Calculated properties

compound & symmetry & case & method & remark & result & experimental value \\
\hline
cubic hafnium silicate(110) & F$\bar{4}$3m & 11.7-Å-thick slab & PBE0@PBE & - & calculated smallest direct gap 3.357 eV & - \\
gallium phosphide(110) & - & 5.8-Å-thick slab & PET-OMat-S+D3(BJ) (machine-learned potential) & - & surface energy 1.06 J/m² & surface energy 1.9 J/m² (zinc-blende, (110) face) \\
monoclinic Ge$_{4}$Si$_{2}$Ta$_{3}$(001) & C2 & 6.7-Å-thick slab & PET-OMat-S (machine-learned potential) & - & surface energy 1.77 J/m² & - \\
anatase-type zirconia & I4$_{1}$/amd & Y replacing Zr, 1 of 10 replaced & DFT (PBEsol) & - & lattice constant a 4.030 Å; lattice constant c 10.70 Å; mean distance from the doped site to its 6 nearest neighbours 2.223 Å; change in volume per atom 2.039 % & - \\
wurtzite boron nitride(11$\bar{2}$0) & - & 12.8-Å-thick slab & HSEsol & - & electron affinity 2.22 eV & BN (cubic, F-43m): electron affinity -0.3 eV \\
tetragonal HfN$_{2}$Ti & P4/mmm & Bi replacing Hf, 1 of 8 replaced & DFT (PBEsol) & - & lattice constant a 3.128 Å; lattice constant c 4.401 Å; mean distance from the doped site to its 6 nearest neighbours 2.290 Å; change in volume per atom 3.034 % & - \\
monoclinic Al$_{9}$Ir$_{2}$(001) & P2$_{1}$/c & 13.1-Å-thick slab & DFT (PBE) & - & density of states within about 0.2 eV of the Fermi level 0.346 states/eV per atom & - \\
trigonal Al$_{12}$As$_{13}$Ga$_{6}$P$_{3}$Si$_{2}$ & P3 & large pair separation & DFT (PBE) & doubtful: the moment doesn't fit the electron count, so bands are partly filled on this k-mesh & net spin moment of the cell 0.789 μB; largest spin moment on one atom 0.044 μB & - \\